1. hafnium oxide (HfO$_{2}$) (Pca2$_{1}$, No. 29), hydrogen at an interstitial site paired with a lanthanum-for-hafnium substitution, charge +1, spin 1/2, about C1 symmetry, nucleus: O with 1 O at 2.07 Å and 4 Hf at 2.21 to 2.29 Å, 2.07 Å from the atom with the most spin: HSE06 (remark: a lower, rearranged state exists; the electron may be partly the host's own) p contribution to the site's PAW-sphere spin magnetisation 0.343 electrons